compound & symmetry & system & theory & remark & formation energy from the elements [eV/atom] \\
\hline
ZrBi & P4/nmm & - & SG4 & - & -0.4 \\
La$_{2}$Au$_{2}$Al & P4/mbm & - & vdW-DF3-opt1 & doubtful: it includes the strain energy of another functional's geometry & -0.7 \\
Ta$_{12}$SnAu$_{3}$ & Fm$\bar{3}$ & - & PET-MAD-S 1.6 (machine-learned potential) & - & 0.0 \\
YScPd2 & P4/mmm & - & r2SCAN+rVV10 & doubtful: it includes the strain energy of another functional's geometry & -0.9 \\
Ru$_{5}$Pt$_{3}$ & C2/m & - & SOGGA11 & doubtful: it includes the strain energy of another functional's geometry & 0.1 \\
Pb$_{4}$CdTe$_{2}$S$_{3}$ & Immm & - & SCAN & doubtful: it includes the strain energy of another functional's geometry & -0.5 \\
In$_{2}$Ga$_{2}$Al$_{3}$N$_{7}$ & R3m & - & PBEsol & - & -0.7 \\
Sc$_{2}$CdS$_{4}$ thiospinel & - & - & PBEsol & - & -1.6 \\
Ca$_{2}$GaAl$_{2}$ & C2/m & - & BEEF-vdW & doubtful: it includes the strain energy of another functional's geometry & -0.3 \\
SrTl$_{2}$O$_{2}$ & R$\bar{3}$m & 2D form, 1 layer & vdW-DF-cx & - & -1.6 \\
GaAlSeS & P$\bar{3}$m1 & 2D form, 1 layer & LDA & doubtful: it includes the strain energy of another functional's geometry & -0.7 \\
TaV$_{3}$Te$_{8}$ & R$\bar{3}$m & - & TM & doubtful: it includes the strain energy of another functional's geometry & -0.4 \\
ordered Ta$_{0.25}$Nb$_{0.75}$S$_{2}$ & R3m & - & rev-vdW-DF2 & - & -1.2 \\
Sr$_{2}$In$_{3}$GaS$_{8}$ & P222 & - & HSE06 & - & -1.2 \\
AgIn5 & Cmmm & - & MACE-MPA-0 (machine-learned potential) & - & 0.0 \\
Y$_{3}$NiIn$_{5}$ & P$\bar{6}$2m & - & PET-OMat-S (machine-learned potential) & - & -0.5 \\